Compound & Symmetry & System & Functional & Remark & Result \\
\hline
TiVGeSi3 & C2 & - & DFT-PBEsol & - & lattice parameter along the a axis 4.710 Å; length of lattice vector b 8.144 Å; c 4.839 Å; crystallographic density D_x 5.236 g cm⁻³; mean nearest-neighbour distance 2.506 Å; conventional unit-cell parameter β 119.1 degrees \\
rock-salt NbC & Fm-3m & Cl substituting for C, 25% Cl & DFT-r2SCAN & - & lattice parameter along the a axis 4.643 Å; mean dopant–neighbour distance over the 6 closest atoms 2.378 Å; volume change per atom 11.23 % \\
ordered Sb2S1.5Se1.5 & Pm & tellurium at the selenium position (site 5 of 6), 1 in 12 & PBE+D3(BJ) & - & lattice parameter along the a axis 11.16 Å; length of lattice vector b 3.926 Å; c 11.44 Å; mean dopant–neighbour distance over the 3 closest atoms 2.924 Å; volume change per atom 1.004 % \\
ordered Zn0.5Cd0.5Al2O4 & F-43m & - & DFT-PBEsol & - & lattice parameter along the a axis 8.256 Å \\
Sn2GeSeTe2 & P3m1 & - & DFT-PBE & - & lattice parameter along the a axis 4.339 Å; c 11.00 Å \\
Sn2TiSSe5 & Cm & antimony at the tin position (next to 1 S and 5 Se), 1 in 6 & PBE+D3(BJ) & - & lattice parameter along the a axis 13.41 Å; length of lattice vector b 3.675 Å; c 8.863 Å; mean dopant–neighbour distance over the 6 closest atoms 2.721 Å; volume change per atom 0.392 % \\
Cu3Ni2 & C2/m & - & DFT-PBEsol & - & lattice parameter along the a axis 8.261 Å; length of lattice vector b 2.485 Å; c 6.094 Å; crystallographic density D_x 9.395 g cm⁻³; mean nearest-neighbour distance 2.455 Å; conventional unit-cell parameter β 119.5 degrees \\
MoGeSi & Pmn21 & - & DFT (LDA) & - & lattice parameter along the a axis 3.357 Å; length of lattice vector b 6.144 Å; c 8.400 Å; crystallographic density D_x 7.541 g cm⁻³; mean nearest-neighbour distance 2.518 Å; shortest interatomic distance d_min 2.457 Å \\
Al5CuMo2 & P4/mmm & - & DFT-PBE & - & lattice parameter along the a axis 3.779 Å; c 8.284 Å \\
ferroelectric TaLiO3 & - & zirconium at the tantalum position, 1 in 8 & DFT-PBEsol & - & lattice parameter along the a axis 5.159 Å; c 13.87 Å; mean dopant–neighbour distance over the 6 closest atoms 2.078 Å; volume change per atom 1.209 % \\
AgCa2Si & Amm2 & - & DFT-PBE & - & lattice parameter along the a axis 4.582 Å; length of lattice vector b 3.912 Å; c 11.37 Å; crystallographic density D_x 3.523 g cm⁻³; mean nearest-neighbour distance 2.926 Å; shortest interatomic distance d_min 2.748 Å \\
monoclinic SnK2Br6 & - & selenium at the bromine position (site 3 of 3), 8.33% Se & DFT-PBEsol & doubtful: the cells may differ in a second way, such as a distortion that only some of them made, so their differences needn't come from the stated change & lattice parameter along the a axis 7.008 Å; length of lattice vector b 7.138 Å; c 13.40 Å; mean nearest-neighbor distance d_NN of the dopant site 2.582 Å; volume change per atom -2.282 % \\
Al2Pd & Fm-3m & - & DFT-r2SCAN & - & lattice parameter along the a axis 5.900 Å \\
SiO2 & I41/amd & - & DFT-PBE & - & lattice parameter along the a axis 3.542 Å; c 8.564 Å \\
ordered Ge0.75Si0.25 & P3m1 & arsenic at the germanium position (site 2 of 6), 4.17% As & DFT-PBEsol & - & lattice parameter along the a axis 3.977 Å; c 12.99 Å; mean dopant–neighbour distance over the 4 closest atoms 2.498 Å; volume change per atom 0.417 % \\
Al2CuNi & P4/mmm & - & DFT-PBEsol & - & lattice parameter along the a axis 2.891 Å; c 5.876 Å; crystallographic density D_x 5.958 g cm⁻³; mean nearest-neighbour distance 2.499 Å; shortest interatomic distance d_min 2.481 Å \\